HSE06 run on monoclinic hafnium oxide, hafnium vacancy defect (Vac_Hf), most stable geometry for each charge state (remark: a doubtful state; not checked against measurements) finished: lowest principal value of the elastic dipole (positive if it expands the crystal) (charge -4, Fermi level at the valence band top) = 3.4 eV, middle principal value of the elastic dipole (positive if it expands the crystal) (charge -4, Fermi level at the valence band top) = 9.4 eV, highest principal value of the elastic dipole (positive if it expands the crystal) (charge -4, Fermi level at the valence band top) = 23.5 eV
HSE06 run on 3C-SiC in F-43m, interstitial Si, in its lowest form at each charge (remark: not checked against measurements) finished: lowest principal value of the elastic dipole (positive if it expands the crystal) (charge +3, Fermi level at the valence band top) = 11.6 eV, middle principal value of the elastic dipole (positive if it expands the crystal) (charge +3, Fermi level at the valence band top) = 13.1 eV, highest principal value of the elastic dipole (positive if it expands the crystal) (charge +3, Fermi level at the valence band top) = 13.1 eV